First-principles data

At the r²SCAN level, ZrTa$_{14}$Nb in Cmmm, orthorhombic shows a nearest neighbours (Ta–Ta) of 2.81 Å, a nearest neighbours (Ta–Nb) of 2.88 Å and a nearest neighbours (Zr–Ta) of 2.88 Å.
At the r²SCAN level, LaAu$_{4}$Ge in Cmcm, orthorhombic shows a nearest neighbours (Au–Ge) of 2.57 Å, a nearest neighbours (Au–Au) of 2.74 Å and a nearest neighbours (La–Au) of 3.03 Å.
According to r²SCAN, Pt$_{2}$BiTe in P$\bar{6}$m2, hexagonal has a nearest neighbours (Pt–Pt) of 2.75 Å, a nearest neighbours (Pt–Te) of 2.85 Å and a nearest neighbours (Pt–Bi) of 2.86 Å.
According to r²SCAN, ScHfNiPt in F$\bar{4}$3m, cubic has a nearest neighbours (Hf–Ni) of 2.80 Å, a nearest neighbours (Sc–Ni) of 2.80 Å and a nearest neighbours (Sc–Pt) of 2.80 Å.
According to r²SCAN, MgCoNiSn in F$\bar{4}$3m, cubic has a nearest neighbours (Co–Sn) of 2.66 Å and a nearest neighbours (Mg–Ni) of 2.66 Å.
At the r2SCAN+rVV10 level, C12H13N3O3 in P-1 shows a nearest neighbours (H–O) of 0.98 Å, a nearest neighbours (H–N) of 1.04 Å, a nearest neighbours (C–H) of 1.08 Å, a nearest neighbours (C–O) of 1.26 Å, a nearest neighbours (C–N) of 1.33 Å and a nearest neighbours (C–C) of 1.35 Å.
At the r²SCAN level, CdAl$_{2}$GeO$_{6}$ in C2/c, monoclinic shows a nearest neighbours (Ge–O) of 1.74 Å, a nearest neighbours (Al–O) of 1.77 Å and a nearest neighbours (Cd–O) of 2.29 Å.
According to r²SCAN, Sb$_{3}$O$_{7}$ in Imma, orthorhombic has a nearest neighbours (Sb–O) of 1.91 Å.
According to r²SCAN, YbCuGe in P63/mmc has a nearest neighbours (Cu–Ge) of 2.41 Å and a nearest neighbours (Yb–Ge) of 3.07 Å.
According to r²SCAN, ordered In$_{0.375}$Ga$_{0.625}$ in P4/mmm, tetragonal has a nearest neighbours (Ga–Ga) of 2.88 Å and a nearest neighbours (In–In) of 3.15 Å.
According to r²SCAN, Li$_{3}$AgO$_{3}$ in P4$_{2}$/mnm, tetragonal has a nearest neighbours (Li–O) of 1.91 Å and a nearest neighbours (Ag–O) of 1.98 Å.
According to r2SCAN+rVV10, YScTe$_{3}$ in P2$_{1}$/m, monoclinic has a nearest neighbours (Sc–Te) of 2.89 Å and a nearest neighbours (Y–Te) of 2.96 Å.
At the r2SCAN+rVV10 level, Ba3SrCa2S6 in C2/m shows a nearest neighbours (Ca–S) of 2.93 Å, a nearest neighbours (Sr–S) of 3.00 Å and a nearest neighbours (Ba–S) of 3.10 Å.
At the r²SCAN level, La$_{6}$Pt$_{2}$C in P2$_{1}$/c, monoclinic shows a nearest neighbours (La–C) of 2.57 Å and a nearest neighbours (La–Pt) of 2.92 Å.
At the r2SCAN+rVV10 level, rock-salt rubidium chloride shows a nearest neighbours (Rb–Cl) of 3.27 Å.
At the r2SCAN+rVV10 level, RbAgTeCl$_{6}$ in P312, trigonal shows a nearest neighbours (Te–Cl) of 2.56 Å, a nearest neighbours (Ag–Cl) of 2.74 Å and a nearest neighbours (Rb–Cl) of 3.23 Å.
At the r2SCAN+U level, PbYPuO$_{6}$ in P$\bar{3}$1c, trigonal shows a nearest neighbours (Pu–O) of 2.01 Å, a nearest neighbours (Y–O) of 2.27 Å and a nearest neighbours (Pb–O) of 2.55 Å.
At the r2SCAN+rVV10 level, C$_{16}$H$_{16}$N$_{4}$O$_{3}$ in P$\bar{1}$, triclinic shows a nearest neighbours (H–O) of 1.01 Å, a nearest neighbours (C–H) of 1.08 Å, a nearest neighbours (C–N) of 1.16 Å, a nearest neighbours (C–O) of 1.25 Å, a nearest neighbours (N–N) of 1.28 Å and a nearest neighbours (C–C) of 1.37 Å.
At the r2SCAN+rVV10 level, Rb$_{3}$Ag$_{2}$PdBr$_{9}$ in P$\bar{3}$m1, trigonal shows a nearest neighbours (Pd–Br) of 2.55 Å, a nearest neighbours (Ag–Br) of 2.67 Å and a nearest neighbours (Rb–Br) of 3.67 Å.
At the r2SCAN+rVV10 level, C$_{20}$H$_{28}$CoN$_{4}$O$_{12}$ in P$\bar{1}$, triclinic shows a nearest neighbours (Co–O) of 2.05 Å.
According to r²SCAN, Zr$_{6}$Rh$_{5}$Cu in Immm, orthorhombic has a nearest neighbours (Zr–Rh) of 2.80 Å and a nearest neighbours (Zr–Cu) of 2.84 Å.
At the r2SCAN+U+rVV10 level, TlYCo$_{2}$Cl$_{8}$ in R$\bar{3}$, rhombohedral shows a nearest neighbours (Co–Cl) of 2.20 Å, a nearest neighbours (Y–Cl) of 2.64 Å and a nearest neighbours (Tl–Cl) of 3.58 Å.
At the r²SCAN level, Li$_{5}$BiS$_{4}$ in Immm, orthorhombic shows a nearest neighbours (Li–S) of 2.44 Å and a nearest neighbours (Bi–S) of 2.79 Å.
At the r²SCAN level, ErTmO2S in P3m1 shows a nearest neighbours (Tm–O) of 2.22 Å, a nearest neighbours (Er–O) of 2.23 Å and a nearest neighbours (Tm–S) of 2.83 Å.
According to r2SCAN+U, PbInMoF$_{6}$ in P$\bar{3}$1c, trigonal has a nearest neighbours (Mo–F) of 2.07 Å, a nearest neighbours (Pb–F) of 2.49 Å and a nearest neighbours (In–F) of 2.69 Å.
At the r²SCAN level, NaY(SeO$_{3}$)$_{2}$ in Pna2$_{1}$, orthorhombic shows a nearest neighbours (Se–O) of 1.69 Å, a nearest neighbours (Y–O) of 2.26 Å and a nearest neighbours (Na–O) of 2.39 Å.
At the r²SCAN level, ordered Hf$_{0.25}$Ti$_{0.75}$Zn$_{2}$ in P3m1, trigonal shows a nearest neighbours (Zn–Zn) of 2.46 Å, a nearest neighbours (Ti–Zn) of 2.91 Å and a nearest neighbours (Hf–Zn) of 2.96 Å.
According to r²SCAN, PdPtCu in I4mm, tetragonal has a nearest neighbours (Pd–Cu) of 2.63 Å and a nearest neighbours (Pt–Cu) of 2.63 Å.
At the r²SCAN level, Pd$_{5}$PtZn$_{6}$ in Immm, orthorhombic shows a nearest neighbours (Pd–Zn) of 2.62 Å and a nearest neighbours (Pt–Zn) of 2.63 Å.
According to r2SCAN+U, Na$_{3}$Mg$_{2}$MoO$_{6}$ in C2/m, monoclinic has a nearest neighbours (Mo–O) of 1.93 Å, a nearest neighbours (Mg–O) of 2.09 Å and a nearest neighbours (Na–O) of 2.33 Å.
At the r²SCAN level, SrLaPd$_{4}$Sn$_{2}$ in P$\bar{6}$m2, hexagonal shows a nearest neighbours (Pd–Sn) of 2.72 Å, a nearest neighbours (La–Pd) of 2.99 Å and a nearest neighbours (Sr–Pd) of 3.18 Å.
At the r²SCAN level, MgNiGa in Imma, orthorhombic shows a nearest neighbours (Ni–Ga) of 2.46 Å and a nearest neighbours (Mg–Ni) of 2.77 Å.